Calculated properties

Ni2CeSi2(103) slab (space group No. 139); r²SCAN; work function: 3.77 eV
NiBaAs(11-20) slab (space group No. 194), nonmagnetic calculation; GGA-PBE; work function: 2.96 eV
Pd2AcSi2(112) slab (space group No. 139); r²SCAN; work function: 3.63 eV
CsTaNbS4 (space group Cmm2), (010) surface; r²SCAN; work function: 0.79 eV
BePt(001) slab (space group No. 123); GGA-PBE; work function: 4.39 eV
Pt5Th4Ba(010) slab (space group No. 63); r²SCAN+rVV10; work function: 2.35 eV
HgRe2Ti4(001) slab (space group No. 129); r²SCAN+rVV10; work function: 4.42 eV
NiTbSi2(100) slab (space group No. 63), nonmagnetic calculation; r²SCAN; work function: 4.17 eV
LiPdH (space group P4/mmm), (100) surface; r²SCAN; work function: 2.97 eV
Hg2Zr3H4(105) slab (space group No. 139); r²SCAN+rVV10; work function: 4.25 eV
IrTh(010) slab (space group No. 63); GGA-PBE; work function: 3.86 eV
OsYSi(001) slab (space group No. 129); r²SCAN; work function: 2.60 eV